Simulation summary

Compound & Symmetry & System & Method & Remark & Formation energy [eV] \\
\hline
ZrTi$_{3}$Si$_{4}$ & Pm & neutral Zr-on-Ti antisite defect ($\mathrm{Zr_{Ti}}$) (site 2 of 3), 32-atom host supercell, chemical potentials taken from the elemental phases & DFT (PBE) & doubtful: it includes the strain energy of another functional's geometry & 0.05 \\
trigonal LiNbO$_{3}$ & - & neutral Nb vacancy defect ($\mathrm{v_{Nb}}$), 40-atom host supercell, chemical potentials taken from the elemental phases & DFT-LDA & doubtful: it includes the strain energy of another functional's geometry & 18.32 \\
ScZnInO$_{4}$ & R3m & neutral Sc-on-In antisite defect ($\mathrm{Sc_{In}}$), 28-atom host supercell, chemical potentials taken from the elemental phases & MACE-MPA-0 (machine-learned potential) & - & -4.53 \\
BiSb3S2Te4 & Cm & neutral S vacancy (next to 3 Sb), 30-atom cell, from the pure elements & PBE+D3(BJ) & - & 1.66 \\